DFT results

At the LAK on r2SCAN geometries level, an In atom (bonded to 6 O; 4.00 Å from the defect) at interstitial H (charge -1; as H on metal; nearest metals Ga at 1.7 Å, In at 2.0 Å, Ga at 3.3 Å, In at 3.3 Å and In at 3.4 Å) in a-InGaO (In:Ga = 1:1) (remark: such values missed their lab check, which had only other elements; a learned potential made the glass; usually not the lowest form at this charge) shows a ¹¹⁵In nuclear quadrupole coupling constant (C_Q) of -84 MHz.

At the r2SCAN on r2SCAN+rVV10 geometries level, the reaction Si-C + NH3 → Si-NH2 + H-C of one molecule with one Si-C bond in a-SiBCN containing 8 at.% H (Si28B24N54C8H10 cell) (for one representative 1.88 Å Si–C bond, attacked Si coordinated by 3 N and 1 C, leaving C by 1 B and 3 Si, at 77°, 99° and 115° to the breaking bond) (remark: barely checked against measurements; the glass is a bond-switching model; other bonds change too; this glass's gap and easiest reactions may be those of defects; probably about 0.2 eV too low, to judge by coupled cluster on molecules; the highest of 2 saddles; the H passes by way of another atom; a higher saddle may lie on the way; the search may have missed a lower form; counted from a lower form of the glass) shows a barrier height ΔE‡ relative to the infinitely separated molecule and glass of 3.20 eV.

At the DFT (r2SCAN) level, an O atom (neighbours In at 2.29 Å (which has 6 O), Zn at 2.29 Å (4 O), In at 2.29 Å (5 O), In at 2.32 Å (5 O), In at 2.34 Å (6 O); 2.82 Å from the defect) at an O vacancy (charge +1; the missing O was bonded to 2 In and 1 Ga; nearest metals In at 2.0 Å, Ga at 2.0 Å, In at 2.1 Å, Ga at 3.3 Å and Zn at 3.5 Å) in amorphous InGaZnO4 (cooled at 3 K/ps) (remark: a learned potential made the glass; it may ionize in a larger cell; this form is never the stable one in HSE06) shows an atomic s spin population ρ_s in the PAW sphere of 0.011 electrons and a p contribution to the atom's net spin in its projector augmented-wave (PAW) sphere of 0.079 electrons.

At the LAK ΔSCF on r2SCAN geometries level, an O atom (neighbours Zn at 1.90 Å (which has 4 O), In at 2.15 Å (5 O), In at 2.17 Å (6 O), In at 2.35 Å (6 O)) in amorphous indium gallium zinc oxide with an atomic ratio of In:Ga:Zn = 3:1:2 (defect-free quenched configuration #3) (remark: not checked against measurements; a learned potential made the glass) shows a ΔBE(O 1s) relative to the O mean in the defect-free film of 0.54 eV.

At the r2SCAN+rVV10 on rescaled rev-vdW-DF2 geometries level, a layer of atomic O on the Si-terminated NbSi2(10-12) surface (4.9 O atoms/nm²) (remark: the same calculation in rev-vdW-DF2 missed its lab check on pure metals) shows a mean adsorption energy per O atom (O taken from gaseous H2O minus H2, negative if exothermic) of -1.51 eV.

At the rev-vdW-DF2//r2SCAN+rVV10 level, SiMe3(NEt2) adsorbed on amorphous SiO2 with 4.1 Si-CH3 per nm² (adsorbed as the whole molecule, 0.69 per square nanometre) (remark: not checked against measurements; one small patch, and a learned potential made the glass) shows an energy of adsorption, negative when adsorption is favorable of -0.55 eV.

According to binary-encounter-Bethe (BEB) theory on Hartree-Fock orbitals with an ωB97M-V threshold, gaseous As(SH) (name: (sulfanyl)arsenic) (remark: not checked against measurements) has a maximum total EI cross section of 8.20 Å² and an energy of the electron-impact ionisation cross-section maximum of 56 eV.

According to r2SCAN+rVV10, the reaction Si-H* + SiH3(NiPr2) → Si-SiH3* + HNiPr2 (ligand exchange on a hydrogen-ended surface) on H-terminated Si0.5Ge0.5(100)-(2×1) with one H per dimer atom (in-plane supercell area 1.22 nm²) (remark: not checked against measurements; one random arrangement of the alloy; the by-product is still bonded) has an energy of the adsorbed products relative to the separated reactants, before desorption of -0.03 eV and an energy cost of desorbing the gaseous product from the surface of 0.00 eV.

At the PBE0-D3(BJ)//ωB97X-D3(BJ) level, the gas-phase ion-pair formation e⁻ + Zr(OMe)4 → Zr(OMe)3⁺ + OCH3⁻ + e⁻ (remark: not checked against measurements) shows a thermochemical reaction threshold ΔE(0 K) of 9.14 eV.

According to LAK on r2SCAN geometries, an O atom (bonded to 1 In and 2 Ga; 3.60 Å from the defect) at an O vacancy holding one H (charge -1; as H on metal; the missing O was bonded to 1 In, 1 Ga and 1 Zn; nearest metals In at 2.0 Å, Zn at 2.1 Å, Ga at 2.6 Å, Ga at 3.2 Å and Zn at 3.5 Å) in amorphous indium gallium zinc oxide with an atomic ratio of In:Ga:Zn = 1:2:1 (remark: such values missed their lab check; a learned potential made the glass; metals trap two of the electrons, and in HSE06 such forms are almost never as stable as charge +1; includes a lasting rearrangement of the glass) has a ¹⁷O quadrupolar coupling constant C_Q of 5.32 MHz.

According to ωB97M-V//ωB97X-D3(BJ), the dissociation of SnOF⁻ into SnF and O⁻ in the gas phase (remark: not checked against measurements) has a 0 K dissociation energy of 4.93 eV.

At the RPBE//rev-vdW-DF2 level, AlH3(N(CH3)3) adsorbed on Al/Ni-terminated NiAl(110) precovered with 3.7 (Cp) per nm² (slab cell with a surface area of 1.64 nm²) (remark: the same calculation in rev-vdW-DF2 missed its lab check on clean surfaces) shows an E_ad (negative = bound) of 0.54 eV.